First-principles data

| crystal | symmetry | method | result |
|---|---|---|---|
| Ni4Al3Si | R3, No. 146 | r2SCAN meta-GGA | formation energy -0.63 eV/atom |
| Ho2O2Se | P-3m1, No. 164 | r2SCAN, averaged at 300 K, over all directions | mean hole mass 0.74 mₑ |